Simulation summary

Q: What does BEEF-vdW (VASP, free layers: 2, k points: 12, layers: 4) give for oxygen on a monolayer of Rh on Ru(0001)?
A: The O adsorption energy at 1/4 ML coverage is -1.73 eV and the energy of adsorption of additional oxygen from 1/4 up to 1/2 monolayer coverage is -1.10 eV.

Q: What does the mean of r2SCAN and BEEF-vdW give for oxygen on Cu(111) at +5.5% strain?
A: The O adsorption energy at 1/4 ML coverage is -1.81 eV, the energy of adsorption of additional oxygen from 1/4 up to 1/2 monolayer coverage is -0.7 eV, the differential O adsorption energy from 1/2 to 1 ML is 0.71 eV, the work function shift at 1/4 ML coverage is 1 eV and the surface–subsurface layer swap energy with adsorbed O is 0.00 eV per atom.

Q: What does HSE06 (our DFT code) give for the O/Rh(111) system at an applied strain of +1.5%?
A: The O adsorption energy at 1/4 ML coverage is -1.61 eV and the work function shift at 1/4 ML coverage is 0.71 eV.

Task: estimate the the mean of r2SCAN and BEEF-vdW result for oxygen adsorbed on +4%-strained Ir(111) with a subsurface Rh layer.
Answer: O adsorption energy at 1/4 ML coverage -2.13 eV, energy of adsorption of additional oxygen from 1/4 up to 1/2 monolayer coverage -1.43 eV, differential O adsorption energy from 1/2 to 1 ML -0.93 eV and surface–subsurface layer swap energy with adsorbed O -0.19 eV per atom

Task: estimate the the mean of r2SCAN and BEEF-vdW result for the O/Sc(0001) system at an applied strain of +3%.
Answer: O adsorption energy at 1/4 ML coverage -6.60 eV, energy of adsorption of additional oxygen from 1/4 up to 1/2 monolayer coverage -6.52 eV, differential O adsorption energy from 1/2 to 1 ML -6.37 eV, work function shift at 1/4 ML coverage 0.03 eV, perpendicular O–substrate stretch at θ = 1/4 ML 234 cm^-1 and surface–subsurface layer swap energy with adsorbed O 0.00 eV per atom

Q: What does r2SCAN (VASP) give for O* on the Os(0001)-supported Pt monolayer with +4.5% applied strain?
A: The O adsorption energy at 1/4 ML coverage is -0.96 eV and the perpendicular O–substrate stretch at θ = 1/4 ML is 445 cm^-1.

Q: What does HSE06 (VASP, free layers: 2, k points: 12, layers: 4) give for oxygen on a monolayer of Rh on Os(0001)?
A: The O adsorption energy at 1/4 ML coverage is -1.66 eV, the energy of adsorption of additional oxygen from 1/4 up to 1/2 monolayer coverage is -1.20 eV and the work function shift at 1/4 ML coverage is 1.22 eV.

Task: estimate the the mean of r2SCAN and BEEF-vdW result for the +0.6%-strained Re/Os/Ru(0001) surface (one Re layer) with adsorbed oxygen.
Answer: O adsorption energy at 1/4 ML coverage -3.41 eV, energy of adsorption of additional oxygen from 1/4 up to 1/2 monolayer coverage -3.29 eV, differential O adsorption energy from 1/2 to 1 ML -2.99 eV, work function shift at 1/4 ML coverage 0.01 eV, perpendicular O–substrate stretch at θ = 1/4 ML 547 cm^-1 and surface–subsurface layer swap energy with adsorbed O 0.28 eV per atom

Q: What does the mean of r2SCAN and BEEF-vdW give for the -4%-strained Co/Ir/Rh(111) surface (one Co layer) with adsorbed oxygen (remark: a layer is far from its own lattice)?
A: The O adsorption energy at 1/4 ML coverage is -2.91 eV, the energy of adsorption of additional oxygen from 1/4 up to 1/2 monolayer coverage is -2.18 eV, the differential O adsorption energy from 1/2 to 1 ML is -1.71 eV and the surface–subsurface layer swap energy with adsorbed O is 0.79 eV per atom.

Q: What does RPA (VASP, free layers: 2, k points: 12, layers: 4) give for atomic oxygen on the Pd monolayer supported on Pt(111)?
A: The O adsorption energy at 1/4 ML coverage is -1.25 eV and the energy of adsorption of additional oxygen from 1/4 up to 1/2 monolayer coverage is -0.66 eV.

Task: estimate the r2SCAN (our DFT code, free layers: 2, k points: 12, layers: 4) result for O* on the Pd(111)-supported Ru monolayer with -2% applied strain.
Answer: O adsorption energy at 1/4 ML coverage -3.20 eV

Task: estimate the RPA (VASP, free layers: 2, k points: 12, layers: 4) result for the O/Al(111) system at an applied strain of +7.5%.
Answer: O adsorption energy at 1/4 ML coverage -4.54 eV and energy of adsorption of additional oxygen from 1/4 up to 1/2 monolayer coverage -5.12 eV

Task: estimate the r2SCAN (VASP, four layers) result for atomic oxygen on the Ru monolayer supported on Pt(111).
Answer: O adsorption energy at 1/4 ML coverage -3.30 eV, energy of adsorption of additional oxygen from 1/4 up to 1/2 monolayer coverage -2.78 eV and differential O adsorption energy from 1/2 to 1 ML -2.48 eV

Q: What does RPA (VASP, free layers: 2, layers: 4) give for the O/W(110) system at an applied strain of -2%?
A: The O adsorption energy at 1/4 ML coverage is -4.16 eV and the energy of adsorption of additional oxygen from 1/4 up to 1/2 monolayer coverage is -4.07 eV.

Q: What does the mean of r2SCAN and BEEF-vdW give for O* on the Os(0001)-supported Re monolayer with +3% applied strain?
A: The O adsorption energy at 1/4 ML coverage is -3.70 eV, the energy of adsorption of additional oxygen from 1/4 up to 1/2 monolayer coverage is -3.50 eV, the differential O adsorption energy from 1/2 to 1 ML is -3.17 eV, the work function shift at 1/4 ML coverage is -0.04 eV, the perpendicular O–substrate stretch at θ = 1/4 ML is 518 cm^-1 and the surface–subsurface layer swap energy with adsorbed O is 0.24 eV per atom.

Q: What does RPA (VASP, k points: 12) give for the O/Pd(111) system at an applied strain of -3%?
A: The O adsorption energy at 1/4 ML coverage is -1.03 eV and the energy of adsorption of additional oxygen from 1/4 up to 1/2 monolayer coverage is -0.3 eV.

Q: What does r2SCAN (VASP, free layers: 3, k points: 12, layers: 6) give for oxygen on a monolayer of Tc on Pd(111)?
A: The O adsorption energy at 1/4 ML coverage is -4.04 eV and the energy of adsorption of additional oxygen from 1/4 up to 1/2 monolayer coverage is -3.67 eV.

Q: What does BEEF-vdW (VASP, free layers: 2, k points: 12, layers: 4, spin orbit: False) give for oxygen on a monolayer of Pt on Au(111) at +2% strain?
A: The O adsorption energy at 1/4 ML coverage is -1.62 eV and the perpendicular O–substrate stretch at θ = 1/4 ML is 329 cm^-1.

Q: What does the mean of r2SCAN and BEEF-vdW give for atomic oxygen on the Pd monolayer supported on Rh(111)?
A: The O adsorption energy at 1/4 ML coverage is -0.98 eV, the energy of adsorption of additional oxygen from 1/4 up to 1/2 monolayer coverage is -0.26 eV, the differential O adsorption energy from 1/2 to 1 ML is 1.03 eV, the work function shift at 1/4 ML coverage is 0.86 eV, the perpendicular O–substrate stretch at θ = 1/4 ML is 460 cm^-1 and the surface–subsurface layer swap energy with adsorbed O is -0.15 eV per atom.

Task: estimate the the mean of r2SCAN and BEEF-vdW result for the O/Mo(110) system at an applied strain of -3%.
Answer: O adsorption energy at 1/4 ML coverage -4.18 eV and surface–subsurface layer swap energy with adsorbed O 0.00 eV per atom

Q: What does the mean of r2SCAN and BEEF-vdW give for the O/Ir(111) system at an applied strain of +1.3%?
A: The O adsorption energy at 1/4 ML coverage is -1.68 eV, the energy of adsorption of additional oxygen from 1/4 up to 1/2 monolayer coverage is -1.37 eV, the differential O adsorption energy from 1/2 to 1 ML is -0.55 eV, the work function shift at 1/4 ML coverage is 0.16 eV, the perpendicular O–substrate stretch at θ = 1/4 ML is 466 cm^-1 and the surface–subsurface layer swap energy with adsorbed O is 0.00 eV per atom.

Task: estimate the r2SCAN (our DFT code, four layers) result for O_ads on Ag/Au(111) capped with one monolayer of Al.
Answer: O adsorption energy at 1/4 ML coverage -4.50 eV

Task: estimate the the mean of r2SCAN and BEEF-vdW result for oxygen on a monolayer of Pt on Ag(111).
Answer: O adsorption energy at 1/4 ML coverage -1.55 eV and surface–subsurface layer swap energy with adsorbed O 0.30 eV per atom

Q: What does RPA (VASP) give for the +3.5%-strained Pt/Ir/Ru(0001) surface (one Pt layer) with adsorbed oxygen?
A: The O adsorption energy at 1/4 ML coverage is -1.05 eV and the energy of adsorption of additional oxygen from 1/4 up to 1/2 monolayer coverage is -0.32 eV.

Q: What does the mean of r2SCAN and BEEF-vdW give for atomic oxygen on the Ru monolayer supported on Au(111)?
A: The O adsorption energy at 1/4 ML coverage is -3.98 eV, the energy of adsorption of additional oxygen from 1/4 up to 1/2 monolayer coverage is -3.24 eV, the differential O adsorption energy from 1/2 to 1 ML is -2.53 eV, the work function shift at 1/4 ML coverage is -0.15 eV, the perpendicular O–substrate stretch at θ = 1/4 ML is 348 cm^-1 and the surface–subsurface layer swap energy with adsorbed O is 1.1 eV per atom.

Task: estimate the r2SCAN (VASP, four layers) result for O* on the Cu(111)-supported Ni monolayer with +7.5% applied strain.
Answer: O adsorption energy at 1/4 ML coverage -3.09 eV and perpendicular O–substrate stretch at θ = 1/4 ML 368 cm^-1

Q: What does r2SCAN (VASP, free layers: 3, k points: 12, layers: 6, spin orbit: False) give for oxygen adsorbed on Re(0001)?
A: The O adsorption energy at 1/4 ML coverage is -3.82 eV and the perpendicular O–substrate stretch at θ = 1/4 ML is 556 cm^-1.

Task: estimate the the mean of r2SCAN and BEEF-vdW result for O* on the Ir(111)-supported Pt monolayer with +4.9% applied strain.
Answer: O adsorption energy at 1/4 ML coverage -1.02 eV, energy of adsorption of additional oxygen from 1/4 up to 1/2 monolayer coverage -0.67 eV and surface–subsurface layer swap energy with adsorbed O -0.007 eV per atom

Q: What does r2SCAN (our DFT code, four layers) give for an O-covered Re monolayer on Re/Al(111)?
A: The O adsorption energy at 1/4 ML coverage is -3.89 eV.

Task: estimate the the mean of r2SCAN and BEEF-vdW result for O* on the Ir(111)-supported Pd monolayer with +1% applied strain.
Answer: O adsorption energy at 1/4 ML coverage -1.06 eV, perpendicular O–substrate stretch at θ = 1/4 ML 449 cm^-1 and surface–subsurface layer swap energy with adsorbed O 0.059 eV per atom

Task: estimate the the mean of r2SCAN and BEEF-vdW result for O* on the Lu(0001)-supported Y monolayer with +2% applied strain.
Answer: O adsorption energy at 1/4 ML coverage -6.19 eV and surface–subsurface layer swap energy with adsorbed O -0.017 eV per atom

Q: What does the mean of r2SCAN and BEEF-vdW give for oxygen on a monolayer of Zn on Zn on Cu(111) at +2.7% strain (remark: the structure didn't stay intact)?
A: The O adsorption energy at 1/4 ML coverage is -1.58 eV, the energy of adsorption of additional oxygen from 1/4 up to 1/2 monolayer coverage is -1.31 eV and the surface–subsurface layer swap energy with adsorbed O is 0.00 eV per atom.